With DFT (PBEsol), we obtain for orthorhombic AgAuCu2Cs4 (#25) an E_f of 0.15 eV per atom.